First-principles data

[MACE-MPA-0 (machine-learned potential)] MnSi₄ in #229 (remark: without LO-TO splitting): top optical phonon = 493 cm-1
[LDA] KCd4Sb3 in P4/mmm (remark: without LO-TO splitting): top optical phonon = 155 cm-1